Calculated properties

compound, symmetry, system, functional, a [Å], unit-cell edge length b [Å], lattice parameter c [Å], theoretical density [g/cm3], mean distance to the closest neighbouring atom [Å], shortest Ag nearest-neighbour distance [Å]
AuAgIn3Sn, Pmm2, at 1.5 GPa, r2SCAN, 4.647, 4.657, 6.567, 8.973, 2.843, 2.841